DFT results

Task: estimate the r²SCAN result for TiN (Fm-3m) (under a constant hydrostatic pressure of 4 GPa, in shear on (110) along [1-10], other stresses relaxed, stress and strain counted from the hydrostatic state) (remark: past the first instability in r2SCAN).
Answer: length of the most stretched Ti–N bond at 14% shear strain 2.292 angstrom, length of the most stretched Ti–N bond at 17.5% shear strain 2.350 angstrom, length of the most stretched Ti–N bond at 21% shear strain 2.410 angstrom, length of the most stretched Ti–N bond at 24.5% shear strain 2.472 angstrom and length of the most stretched Ti–N bond at 28% shear strain 2.535 angstrom